Calculated properties

the MnP-type NiSi(010) / 7 N atoms per nm² / MnP-type NiSi(010) junction, listed from the bottom up, close-packed rows parallel by RPBE (remark: the same calculation in r2SCAN missed its lab check; an idealized interface) -> W_sep,min 1.73 J/m²
Σ43 (335)[1-10] symmetric tilt grain boundary in rock-salt MgO by HSE (remark: not checked against measurements) -> work of separation per unit area 2.42 J/m²
Σ11 (554)/(-1-18)[1-10] asymmetric tilt grain boundary in bcc Ta by r²SCAN (remark: not checked against measurements; may depend on the cell's size) -> work of separation per unit area 4.30 J/m²
(211) twin boundary in C54-phase TiSi2, axis convention a < b < c (shortest to longest) by RPBE (remark: not checked against measurements) -> work of separation per unit area 1.98 J/m²
Σ15 (5-12)[11-2] symmetric tilt grain boundary in fluorite CoSi2 by GGA-PBEsol (remark: not checked against measurements; may include another fault beside the boundary; a lower structure may exist) -> work of separation per unit area 2.98 J/m²
Σ19 (32-50)[0001] symmetric tilt grain boundary in hcp Ru by GGA-PBEsol (remark: not checked against measurements; a lower structure may exist; the work of separation may be too high; may not be converged) -> work of separation per unit area 6.07 J/m²
rutile TiO2 (301)[010] symmetric tilt grain boundary by GGA-PBEsol (remark: not checked against measurements; may depend on the cell's size) -> work of separation per unit area 1.84 J/m²
Σ57 (227)[1-10] symmetric tilt grain boundary in fcc Al by GGA-PBEsol (remark: not checked against measurements) -> work of separation per unit area 1.90 J/m²